We ran LAK on r2SCAN geometries on an In atom (bonded to 5 O at 2.09 to 2.43 Å) in amorphous InGaZnO4 of low density (5.53 g/cm³) (defect-free, quenched sample 1) (remark: such values missed their lab check, which had only other elements; a learned potential made the glass) and found that its ¹¹⁵In quadrupolar coupling constant C_Q is -186 MHz.
When an In atom (bonded to 4 O; 3.56 Å from the defect) at interstitial H (charge +1; as a hydroxyl; nearest metals Zn at 2.3 Å, In at 2.5 Å, Zn at 2.6 Å, In at 2.7 Å and Zn at 3.2 Å) in amorphous indium gallium zinc oxide with an atomic ratio of In:Ga:Zn = 1:1:2 is calculated with HSE06 on r2SCAN geometries (remark: such values missed their lab check, which had only other elements; a learned potential made the glass), the ¹¹⁵In quadrupolar coupling constant C_Q is -378 MHz.